Computed values

compound; case; theory; remark; energy gained as the hydroxylated monolayer bonds to the metal and releases H2 (positive if favorable) [J/m²]
Rh(111) under a methylated silica monolayer that faces it with 4 metal-bound oxygens per Si8O12 cell; a stand-in for low-k material; RPBE+D4; "not checked against measurements; an idealized interface"; 0.442
Ru(0001) under a methylated silica monolayer that faces it with 4 metal-bound oxygens per Si8O12 cell; a model of a low-k dielectric; RPA; "not checked against measurements; an idealized interface; sensitive to the k-points"; 0.384
Cu(111) under a methylated silica monolayer that faces it with 2 metal-bound oxygens and 2 hydroxyl groups per Si8O12 cell; a stand-in for low-k material; RPBE+D4; "not checked against measurements; an idealized interface; its dispersion energy is unsure"; 0.388
Ir(111) under a methylated silica monolayer that faces it with 4 metal-bound oxygens per Si8O12 cell; a stand-in for low-k material; RPA; "not checked against measurements; an idealized interface; sensitive to the k-points"; -0.346